Calculated properties

Q: What does HSE06-D3(BJ)//r2SCAN+rVV10 give for the reaction O-H* + AlMeCl2 → O-AlCl2* + CH4 (first ligand exchange) on hydroxylated α-Al2O3(0001), with 15.3 bridging OH per nm² (1.37 nm² cell) (remark: not checked against measurements)?
A: The ΔE_ads of the pre-reaction complex (negative when bound) is -2.58 eV, the net energy change from isolated reactants to isolated products is -3.19 eV, the E(separated products) − E(separated reactants) at the best site found is -3.50 eV, the energy of the adsorbed products relative to the separated reactants, prior to desorption is -3.44 eV and the desorption energy of the gas-phase product is 0.25 eV.

Task: estimate the harmonic transition-state theory on optB88-vdW//rev-vdW-DF2 result for the reaction Rh(EtCp)(chd)* → Rh(cyclo[C(CHCH3)CHCHCHCH])(chd)* + H* on Rh(111) precovered with 5.7 NH per nm² (1.57 nm² cell, chd: 1,3-cyclohexadiene) (remark: the same calculation in rev-vdW-DF2 missed its lab check on clean surfaces' barriers; the barrier may be too high, as the path starts above the reactants' lowest state; may be too fast, as any rise to the separated fragments isn't counted).
Answer: lg(k_fwd/s⁻¹) at 200 °C -0.8, lg(k_fwd/s⁻¹) at 300 °C 1.6 and lg(k_fwd/s⁻¹) at 400 °C 3.4

Task: estimate the HSE06 ΔSCF on r2SCAN+rVV10 geometries result for a surface Hf atom (bonded to 6 O, and to C of the adsorbate; 3.1 Å below the adsorbate-free surface's top heavy atom; one of 2 alike) beside intact adsorbed CH2 on a-HfO2 functionalized with OH at 6.7 groups/nm² (coverage 0.84 × 10¹⁴ cm⁻²) (remark: its lab check passed, but had no case like this; one small patch, and a learned potential made the glass; at best metastable, as a reacted form is lower; a bond of the surface opens; less sure for a transition metal in a compound).
Answer: Hf 4f7/2 BE shift from the substrate signal 0.22 eV

Task: estimate the HISS result for a Si-site vacancy paired with vanadium replacing Si in 4H-silicon carbide (h and k Si sites, moment 0 μB for q = +1 and 1 μB for q = 0, metastable structure for q = +1) (remark: the same atoms are lower as another defect; the spin is unsure; may be a broken-symmetry spin state).
Answer: mass-weighted atomic displacement between the relaxed +1 and 0 charge states 0.78 amu^½ Å and largest single-atom relaxation between charge states +1 and 0 0.12 Å

Q: What does r2SCAN give for interstitial H in amorphous Sn-Zn-O with an Sn/Zn atomic ratio of 2/1 (remark: a learned potential made the glass; not checked against measurements; leaves out levels buried in the valence band; some of its traps are shallow in r2SCAN, and may ionise in a larger cell)?
A: The SD of the filled KS defect eigenvalue over sites, q = -1, OH plus trapped electron pair is 0.49 eV.

Task: estimate the optB88-vdW//rev-vdW-DF2 result for ligand elimination from Ti(CH3CH(CH3)O)4* to Ti(CH3CH(CH3)O)3* + CH3CH(CH3)O* on the H-covered (13.2 per nm²) Si-terminated (111) face of C54-TiSi2 (simulation cell of 1.82 nm² in the surface plane) (remark: the same calculation in rev-vdW-DF2 missed its lab check on clean surfaces' barriers; the layer has a lower arrangement that the search missed; the saddle has no imaginary mode on a rigid slab; the surface itself rearranges; the search may have missed a lower arrangement of the layer; may include a further rebuilding of the surface; it binds differently on the clean surface).
Answer: change in transition-state energy from the clean surface, with both energies relative to the gas -0.13 eV

Q: What does r2SCAN+rVV10 give for the reaction Hf-O + HCl → Hf-Cl + H-O of one molecule with one Hf-O bond in amorphous phase of HfAl2O5 (at one 3.89 Å bond picked for a low transition state and for a low product, with the attacked Hf bonded to 6 O, and the leaving O to 1 Al and 2 Hf at angles of 64°, 67° and 134° to the bond) (remark: a learned potential made the glass)?
A: The calculated supercell bandgap at the Γ point prior to insertion of the molecule is 4.42 eV.

Q: What does PBEsol give for hcp Ru (21-31) twin boundary, S segregant (one segregated atom for every 0.93 nm² of boundary) (remark: the same calculation in r2SCAN missed its lab check)?
A: The E_seg,min (from a bulk Ru substitutional site, negative if bound) is -2.56 eV.

Task: estimate the RPBE on rescaled r2SCAN geometries result for Ar trapped at a vacancy of Pt in cubic platinum dialuminide (PtAl2) (#225) (Ar in 8-fold Al coordination) (remark: not checked against measurements; the lowest interstitial has a host atom off its site, which may take a high barrier to reach; in the undisturbed crystal it would dissolve less, bind to vacancies much more strongly and perhaps move faster).
Answer: interstitial Ar–vacancy binding energy without zero-point correction (positive = attractive) 1.98 eV and vacancy trap binding energy for the argon interstitial (attraction positive, r2SCAN ZPVE included) 1.98 eV

Q: What does ωB97M-V//r2SCAN+rVV10 give for the etch step (*O)2Si(OH)2 + HCl(g) + H2O(g) → (*O)2SiCl(OH) + H2O(g) + H2O(g) (HCl replacing OH, with H2O as the proton's relay) on OH-terminated α-quartz SiO2(0001) (9.7 geminal silanols/nm²) (lateral cell area of 1.44 nm²) (remark: r2SCAN+rVV10 missed its lab check on barriers; a higher saddle may lie on the way; the saddle covers only a later part of the step)?
A: The barrier height measured from the adsorbed state is 1.00 eV, the energy of the transition state relative to the isolated reactants is 0.31 eV and the effective activation energy E_a,eff (largest uphill climb from any state to a later one, desorption included) is 1.16 eV.

Task: estimate the PBEsol ΔSCF on r2SCAN+rVV10 geometries result for a C atom (bonded to 3 H and N; one of 9 alike) of intact adsorbed Ta(NMe2)5 on clean Mo(110) (coverage 0.89 × 10¹⁴ cm⁻²) (remark: not checked against measurements; partly dissociated, with a bond stretched by over 18%; at best metastable, as a reacted form is lower).
Answer: C 1s BE shift (adsorbate-free surface WF added, ref. C bonded to 3 H and N in PDMAT gas) -0.51 eV

Task: estimate the r2SCAN result for dissolved Os in RhAl (Pm-3m) (rich limits set by the pure elements or spontaneous vacancies, ignoring other compounds) (remark: this method missed its lab check).
Answer: Rh-rich equilibrium activation enthalpy of diffusion via V_Rh, with its most stable site as the zero of energy 6.65 eV and Al-rich equilibrium activation enthalpy of diffusion via V_Rh, with its most stable site as the zero of energy 4.86 eV

Task: estimate the rev-vdW-DF2 on r2SCAN+rVV10 geometries result for one HCl molecule in amorphous phase of TiSi2O6 (remark: not checked against measurements; a learned potential made the glass; for the intact gas, which may also react with the glass; in some cells counted from a lower form of the glass).
Answer: solution energy at the most stable site (relative to the free gas, negative if bound, median of 5 cells) -0.42 eV

Task: estimate the r2SCAN result for an P atom replacing Mo at the coincident-lattice interface between tetragonal MoSi2(110) and the (001) face of TiN (areal solute density 1/1.06 nm⁻², commensurate 6:12 surface cells, θ = 1.7°, ε(TiN) = 2.7%, -3.8%) (remark: not checked against measurements; an idealized interface, with no sites tried inside the TiN).
Answer: free surface segregation energy, bulk MoSi2 substitutional site → MoSi2 fracture surface (negative when surface-bound) -5.83 eV

Task: estimate the r2SCAN-D4//ωB97X-D3(BJ) result for the gas-phase dissociation BMe2(acac) → BMe2 + acac (acac: acetylacetonato) (remark: not checked against measurements).
Answer: bond cleavage energy at 0 K 5.37 eV

Task: estimate the HSE06 on r2SCAN+rVV10 geometries result for wurtzite Al0.67Sc0.33N with 2.08% of the anions replaced by As (σ = 0, Al32Sc16N47As SQS (one configuration), homogeneous P reversal, wurtzite → h-BN-like → inverted wurtzite) (remark: not checked against measurements).
Answer: barrier height for polarization switching 126.5 meV per formula unit

Q: What does HSE06 on r2SCAN geometries give for an O atom (bonded to 2 In and 1 Zn; 3.50 Å from the defect) at interstitial H (charge -1; as a hydroxyl; nearest metals Zn at 2.2 Å, Zn at 2.4 Å, Zn at 2.5 Å, In at 3.0 Å and In at 3.1 Å) in amorphous indium gallium zinc oxide with an atomic ratio of In:Ga:Zn = 3:2:1 (remark: such values missed their lab check; a learned potential made the glass; the structure isn't a minimum in HSE06; it may ionize in a larger cell; metals trap two of the electrons, and in HSE06 such forms are almost never as stable as charge +1)?
A: The ¹⁷O QCC (C_Q) is 5.66 MHz.

Task: estimate the HSE06 on r2SCAN geometries result for a Zn atom (bonded to 4 O; 2.34 Å from the defect) at an O vacancy (charge +2; the missing O was bonded to 1 In and 3 Zn; nearest metals Zn at 1.9 Å, Zn at 2.3 Å, Zn at 2.4 Å, In at 2.5 Å and In at 3.3 Å) in amorphous indium-zinc oxide (2:1 In:Zn) (remark: such values missed their lab check; a learned potential made the glass).
Answer: C_Q(⁶⁷Zn) 22.8 MHz

Task: estimate the r2SCAN result for an O atom (bonded to 2 Ga and 1 Zn; 2.79 Å from the defect) at interstitial H (charge -1; as a hydroxyl; nearest metals Zn at 2.4 Å, Zn at 2.4 Å, Ga at 2.8 Å, In at 2.9 Å and Ga at 3.0 Å) in amorphous indium gallium zinc oxide with an atomic ratio of In:Ga:Zn = 2:1:1 (remark: not checked against measurements; a learned potential made the glass; it may ionize in a larger cell; metals trap two of the electrons, and in HSE06 such forms are almost never as stable as charge +1; without the cell's charged background, about 0.2 eV higher per unit of positive charge; with the core hole its sign may differ).
Answer: initial-state O 1s core-level binding energy shift relative to the O average in the defect-free film 0.29 eV and change in the atom's initial-state O 1s binding energy on introducing the defect -0.22 eV

Task: estimate the DD-r2SCAN result for an interstitial H atom paired with Mg replacing Hf in ordered Hf0.5Zr0.5O2 (#7) (spin state with total moment 1 μB for defect charge 0 and 0 μB for defect charge -1, metastable form of the defect at charge 0) (remark: one charge is never the lowest (negative U); from an extrapolated curve; such barriers missed their lab check, and real ones can be far lower).
Answer: Marcus electron-capture barrier, q = 0 2.32 eV

Q: What does r2SCAN-D4//rev-vdW-DF2 give for solid Al(C14H23N2O2)(Me)2 (C14H23N2O2 has SMILES CC(C1=NC(C(C)C)CO1)=C1[N-]C(C(C)C)CO1) (molecular crystal, space group P212121, 8 formula units per primitive cell) (remark: the same calculation in rev-vdW-DF2 missed its lab check on differences between like compounds)?
A: The E_sub (no ZPE or thermal corrections) is 107.0 kJ/mol, the estimated sublimation enthalpy ΔH_sub at 298 K (static ΔE_sub − 2RT) is 102.1 kJ/mol and the change in D4 dispersion energy on sublimation (static, gas minus crystal) is 70.5 kJ/mol.

Q: What does PW6B95-D3(BJ)//ωB97X-D3(BJ) give for the reactant complex (RC) of the protolysis ScClF2(g) + HF(g) → ScF3(g) + HCl(g) (S = 0) (remark: not checked against measurements)?
A: The enthalpy relative to the separated reactants at 298 K is -74.6 kJ/mol.

Q: What does RPBE//r2SCAN+rVV10 give for the reaction Si3H8(g) → Si2H5* + SiH3* (dissociative adsorption) at two neighbouring top atoms (bare Si and bare Si) on otherwise H-covered Si(111) (1.15 nm² cell) (remark: r2SCAN+rVV10 missed its lab check on barriers; a lower path may exist)?
A: The ΔE‡ (from the adsorbed state) is 0.70 eV, the apparent activation energy (TS relative to the separated reactants) is 0.86 eV, the activation energy of the reverse reaction is 2.79 eV and the overall reaction barrier, maximum energy rise from any state to a subsequent state is 0.86 eV.

Q: What does HISS give for V on Si's site near the interface of nitrided SiO2 on the polar faces of 4H-SiC (3.1 Å from interface 1 into the 4H-SiC, Si-face (0001) 4H-SiC in contact with nitrided SiO2) (remark: one site in one model; shallow levels aren't counted)?
A: The favoured charge state with the Fermi energy at the 4H-SiC VBM is 1 e and the most stable charge state when E_F lies at the CBM of 4H-SiC is -1 e.

Task: estimate the binary-encounter-Bethe (BEB) theory on G0W0 levels//ωB97X-D3(BJ) result for gaseous Pd(MeCp)(allyl) (name: (allyl)(methylcyclopentadienyl)palladium) (remark: not checked against measurements).
Answer: σ_max (total electron-impact ionization) 31.0 Å² and electron energy at the ionization cross section maximum 72 eV

Q: What does rev-vdW-DF2 give for an ordered monolayer of the carboxylic acid C19H38O2 (R-COOH → RCOO* + H*, R = octadecyl, H* on a surface anion) on bare wurtzite ZnO(10-10) (3.98 × 10¹⁴ molecules/cm², 2 per cell) (remark: this kind of calculation missed its lab check; such changes were mostly too negative)?
A: The surface-dipole contribution to the work function change on coating (vacuum-level step, no band bending) is -0.66 eV.

Q: What does r2SCAN ΔSCF on r2SCAN+rVV10 geometries give for an F atom (bonded to 3 Cu of the surface) of the adsorbed product of the step MoF6 → MoF5* + F* on clean Cu(111) (coverage 1.14 × 10¹⁴ cm⁻²) (remark: its lab check passed, but had no case like this; may be in another magnetic state; the product may have lower forms)?
A: The BE(F 1s) relative to the Fermi edge with single-line experimental calibration is 682.54 eV.

Q: What does DD-r2SCAN give for P replacing Al in w-aluminum nitride (M_tot = 0 μ_B at q = +2, M_tot = 1 μ_B at q = +1) (remark: one charge is never the lowest (negative U); such barriers missed their lab check, and real ones can be far lower)?
A: The classical barrier for hole capture at charge state +1 (configuration-coordinate diagram) is 1.67 eV.

Task: estimate the r2SCAN on r2SCAN+rVV10 geometries result for an N atom (bonded to 2 H and C, and to Si of the surface; donating an H bond to N) of intact adsorbed aniline on non-crystalline Si3N4 with 4.3 F and 4.3 NH terminations per nm² (coverage 0.86 × 10¹⁴ cm⁻²) (remark: one small patch, and a learned potential made the glass; the surface is metastable, as it has a lower form).
Answer: ground-state Bader charge of N -1.37 e, Q_Bader of N (final state, incl. core-hole charge) -1.31 e and ΔN_Bader of the adsorbate (core-hole state minus ground state, overestimates charge transfer) 0.18

Task: estimate the LAK on r2SCAN geometries result for a Zn atom (bonded to 4 O; 3.75 Å from the defect) at an O vacancy holding one H (charge -1; as H on metal; the missing O was bonded to 3 In and 1 Zn; nearest metals In at 1.8 Å, In at 2.2 Å, Zn at 2.2 Å, In at 2.3 Å and Zn at 3.7 Å) in amorphous indium gallium zinc oxide with an atomic ratio of In:Ga:Zn = 2:1:2 (remark: such values missed their lab check; a learned potential made the glass; it may ionize in a larger cell; metals trap two of the electrons, and in HSE06 such forms are almost never as stable as charge +1).
Answer: C_Q(⁶⁷Zn) -21.7 MHz

Task: estimate the r2SCAN result for a Si vacancy near the interface of HfO2/SiO2 on Si0.5Ge0.5(001) strained to Si (7.4 Å into the Si0.5Ge0.5 from interface 1, the upper (001) face of Si0.5Ge0.5 against SiO2, at a site bonded to 4 Si) (remark: one site in one model; shallow levels aren't counted; the defect moves or rebonds away from this site; its rebonding leaves an atom further out short of a bond).
Answer: charge state with minimum formation energy at the Si0.5Ge0.5 VBM 1 e and thermodynamically stable charge state at E_F = E_CBM in Si0.5Ge0.5 -2 e

Q: What does LAK on r2SCAN geometries give for an O atom (bonded to 1 In and 3 Zn; 3.78 Å from the defect) at an O vacancy holding one H (charge -1; as H on metal; the missing O was bonded to 1 In and 3 Zn; nearest metals Zn at 1.7 Å, Zn at 1.9 Å, In at 2.1 Å, Zn at 2.6 Å and Zn at 2.9 Å) in amorphous indium-zinc oxide (1:5 In:Zn) (remark: such values missed their lab check; a learned potential made the glass; it may ionize in a larger cell; metals trap two of the electrons, and in HSE06 such forms are almost never as stable as charge +1)?
A: The ¹⁷O QCC (C_Q) is 1.68 MHz.